We ran HSE06 on r²SCAN geometries on a Zn atom (neighbours O at 2.00, 2.02, 2.12 and 2.39 Å; H at 1.62 Å; nearest metal Zn at 2.81 Å; 1.62 Å from the defect) at an O vacancy holding two H (charge 0; as two H on metals; the missing O was bonded to 1 In and 3 Zn; nearest metals Zn at 2.1 Å, Zn at 2.1 Å, Zn at 2.3 Å, In at 2.3 Å and Zn at 3.2 Å) in amorphous indium-zinc oxide (1:3 In:Zn) (remark: such values missed their lab check; a learned potential made the glass) and found that its ⁶⁷Zn NMR quadrupolar coupling parameter C_Q is -17.3 MHz and its quadrupolar asymmetry parameter η<sub>Q</sub> is 0.52.